At the r²SCAN level, a (100) thin film of Sr2RhCuO6 (about 10 Å thick, with N for the outermost O) shows a N(E) within ~0.2 eV of EF of 0.157 states/eV per atom, a near-EF spin polarization of -94.40 % and a highest spin moment of any atom of 1.369 Bohr magnetons. According to SCAN+rVV10, tetragonal MgRh2Al [P4/mmm] has a N(E) within ~0.2 eV of EF of 0.259 states/eV per atom and a mean magnitude of the group velocity on the Fermi surface of 8.131 10⁵ m/s. According to GGA-PBEsol, monoclinic Sr2InSn [P21/m] has a N(E) within ~0.2 eV of EF of 0.582 states/eV per atom, a Hill-averaged shear modulus GH of 21.98 GPa, an aggregate Young's modulus Y (VRH) of 54.07 GPa, a ν_VRH of 0.230, a polycrystalline longitudinal sound velocity of 3.559 km s⁻¹ and a polycrystalline transverse sound velocity of 2.108 km s⁻¹. According to GGA-PBEsol, the (101) surface of CaRuAsF [P4/nmm] (10.8 Å film) has a N(E) within ~0.2 eV of EF of 0.301 states/eV per atom. According to DFT-LDA, the orthorhombic MoPd5(010) surface [Cmmm] (17.4 Å film) has a N(E) within ~0.2 eV of EF of 0.941 states/eV per atom. At the GGA-PBEsol level, the (010) surface of Sc3Ir2Co [Cmmm] (13.4 Å film) shows a N(E) within ~0.2 eV of EF of 0.658 states/eV per atom and a highest spin moment of any atom of 0.000 Bohr magnetons. At the r²SCAN level, the tetragonal YSc2Pd3(101) surface [P4/mmm] (9.4 Å film) shows a N(E) within ~0.2 eV of EF of 0.624 states/eV per atom. According to BEEF-vdW, the (100) surface of V4FeGe3 [I4/mcm] (9.4 Å film) (remark: doubtful) has a N(E) within ~0.2 eV of EF of 1.009 states/eV per atom, a near-EF spin polarization of 1.36 % and a highest spin moment of any atom of 2.124 Bohr magnetons.